Within LAK on r²SCAN geometries, a Zn atom (bonded to 4 O; 3.94 Å from the defect) at an O vacancy holding two H (charge 0; as two H on metals; the missing O was bonded to 1 In, 1 Ga and 1 Zn; nearest metals Ga at 1.9 Å, Zn at 2.3 Å, In at 2.5 Å, Ga at 2.8 Å and Ga at 3.1 Å) in amorphous InGaZnO4 (remark: such values missed their lab check; a learned potential made the glass; includes a lasting rearrangement of the glass; the sign means little, as η is near 1) is found to have a ⁶⁷Zn C_Q of -16.2 MHz.